Simulation summary

hybrid DFT (HSE06) predicts that TiNb3Co2Si4 (space group C2) has a computed band gap of 0.00 eV.
optB86b-vdW gives InAlTe2 (space group Cm) (+3% uniaxial strain along [100]) a computed band gap of 0.62 eV.
MS-B86bl predicts that Pt2Ni3Pb4 (space group P3m1) (-2.25% biaxial strain in the (0001) plane) has a computed band gap of 0.00 eV.
hybrid DFT (HSE06) gives Zn2Ge2AsP2Sb (space group P1) (on the lattice of Zn2Sn2AsP2Sb) a computed band gap of 0.64 eV.
In experiments on unstrained SrTaNO2 (perovskite, I4/mcm), the optical gap is 2.1 eV (powder, from absorption onset wavelength, diffuse reflectance). TASK gives SrTaNO2 (space group Pmc2_1) (-1% uniaxial strain along [010]) a computed band gap of 2.05 eV.
r2SCAN0 predicts that wurtzite ZnPo (+2% biaxial strain in the (0001) plane) has a computed band gap of 1.31 eV.
hybrid DFT (HSE06) gives TaTiSi4 (space group P2/c) (+1.5% biaxial strain in the (100) plane) a computed band gap of 0.00 eV.
LAK gives Sn3Pb (space group I-42d) a computed band gap of 0.00 eV.
PBEsol+DMFT predicts that Ti3Pd2PtIn3 (space group P-62m) (+3.6% uniaxial strain along [0001]) has a computed band gap of 0.00 eV.
hybrid DFT (HSE06) predicts that Sr4MgS5 (space group I4/mmm) has a computed band gap of 3.24 eV.
hybrid DFT (HSE06) gives In3Al2Sb2As3 (space group Imm2) (+3% biaxial strain in the (010) plane) a computed band gap of 0.35 eV.
hybrid DFT (HSE06) gives Au3PdIn2 (space group P3m1) a computed band gap of 0.00 eV.
hybrid DFT (HSE06) gives Hf3ZrPd4Ge4 (space group Pm) (+1% biaxial strain in the (001) plane) a computed band gap of 0.00 eV.
In the lab, SnO2 (phase not stated) shows a band gap of 3.5 eV (approximate value, undoped n-type). evGW0@r2SCAN gives SnO2 (space group P6_222) a computed band gap of 4.88 eV.
hybrid DFT (HSE06) gives RbKSrCr2O8 (space group R3m) (+1.5% biaxial strain in the (0001) plane) a computed band gap of 4.49 eV.
Measurements on unstrained Nb2O5 (phase not stated) find a band gap of 3.4 eV (approximate). hybrid DFT (HSE06) predicts that Nb2O5 (space group C2/m) (+3% shear strain between [001] and [010]) has a computed band gap of 4.12 eV.
OFR2 gives Zr4Rh4SbAs3 (space group P-43m) (-0.75% uniaxial strain along [001]) a computed band gap of 1.26 eV.
HSEsol gives Rb2MnI6 (space group Fm-3m) a computed band gap of 0.00 eV.
rev-vdW-DF2 predicts that H2MnO2 (space group C2/m) (-1% biaxial strain in the (001) plane) has a computed band gap of 0.87 eV.
DFT (r2SCAN) predicts that Ti2Au4Cd3 (space group P-3m1) has a computed band gap of 0.00 eV.
HSEsol gives LiCdInSe3 (space group Cm) (+3% biaxial strain in the (010) plane, other dimensions held) a computed band gap of 1.75 eV.
hybrid DFT (HSE06) predicts that HfPdFeGa (space group F-43m) (remark: not the ground state) has a computed band gap of 0.00 eV.
TM predicts that C18H12CuS12 (space group P-1) (+1.5% biaxial strain in the (010) plane) has a computed band gap of 0.00 eV.
DFT-PBEsol gives Y5Cu4Al (space group P4/mmm) (on the lattice of Sc5Cu4Al) a computed band gap of 0.00 eV.
r2SCAN+SOC gives Sr2IrRhZn4 (space group Amm2) (+3.38% shear strain between [001] and [100]) a computed band gap of 0.00 eV.
BLYP predicts that Ti7W6O30 (space group P3) has a computed band gap of 0.00 eV.
DFT-PBEsol predicts that MgCdZn4O6 (space group P3) (+1.5% biaxial strain in the (0001) plane) has a computed band gap of 0.86 eV.
As measured, unstrained CdSnO3 (ilmenite, R-3) has a band gap of 3.07 eV. hybrid DFT (HSE06) gives ilmenite-type CdSnO3 (+2% uniaxial strain along [11-20], other dimensions held) a computed band gap of 2.68 eV.
Experiment gives unstrained Ta2C (P-3m1) a band gap of 0 eV (a metal, no gap). hybrid DFT (HSE06) predicts that α-Ta2C (+3% biaxial strain in the (11-20) plane) has a computed band gap of 0.00 eV.
hybrid DFT (HSE06) gives AuCdAlTe3 (space group Cm) a computed band gap of 0.75 eV.
DFT (LDA) gives D022 TaPd3 (space group I4/mmm) (+2.4% uniaxial strain along [100]) a computed band gap of 0.00 eV.
r2SCAN+rVV10 predicts that Ti3V2N4 (space group C2/m) (at 8 GPa) has a computed band gap of 0.00 eV.